Simulation summary

When Y12AlSn3 (space group P4/mmm) is calculated with MACE-MPA-0 (machine-learned potential), the average volume per atom is 29 A^3/atom.